| compound | space group | case | theory | result |
|---|---|---|---|---|
| YCsSe2 | P6_3/mmc | - | r2SCAN+rVV10 | mean atomic volume 31.9 Å³ per atom |
| Cs2Mg2S3O12 | P3 | - | DFT-r2SCAN | mean atomic volume 16.6 Å³ per atom |
| InNi2Y3 | Amm2 | H_i center | DFT-PBE | binding energy Eb of one inserted H atom 0.85 eV; excess volume of the cell with one added H atom over the pristine cell 1.2 Å^3; Δμ_tot of the cell upon incorporation of a single H atom 0.00 μB |
| K3AlH6 | P21/c | - | DFT-r2SCAN | E_form -0.30 eV/atom |
| SnS:Na ([Na] = 10^19.5 cm⁻³, growth temperature 650 °C, anion share 1) | - | - | HSE (33% exact exchange) defect energies in mass action | log₁₀ of the valence-band hole concentration in cm⁻³ 19.74; log10 of the number of compensating elementary charges per cm³ 15.63; dopant chemical potential relative to saturation -0.209 eV |
| BaAgSF | Cmme | - | DFT-r2SCAN | calculated energy gap 2.59 eV |
| Si: the Si(001) surface with 1 B and 4 Cl added, structure d3e789 | - | - | DFT-r2SCAN | total energy change from the initial state -0.55 eV |
| GdLiOSe | R-3m | - | DFT-r2SCAN | calculated energy gap 2.69 eV |